Calculated properties

- Se3SnTl2 (space group P-1): optB88-vdW electron effective mass 0.28 electron masses
- ordered GaSe0.75S0.25 (space group P6_3mc), uniaxial strain ε = -1.2% along [1-100]: MACE-MPA-0+D3(BJ) (machine-learned potential) volume 23.9 Å³ per atom
- monoclinic arsenic telluride, uniaxial strain ε = +3% along [001]: HSE06+D3(BJ) calculated smallest direct gap 0.895 eV; vs measured: unstrained As2Te3 (monoclinic, C2/m): band gap 1.0 eV (0 K)
- Ni6PdPt2Ru3 (space group Pmm2): r²SCAN (remark: doubtful: it includes the strain energy of another functional's geometry) formation energy 0.17 eV per atom